Calculated properties

| formula | symmetry | case | functional | longest Y bond length in the first coordination shell [Å] | out-of-plane strain normal to (001) [%] |
|---|---|---|---|---|---|
| LuYZrTa | Pmm2 | -2.25% biaxial strain in the (001) plane | DFT (r2SCAN) | 3.518 | 2.283 |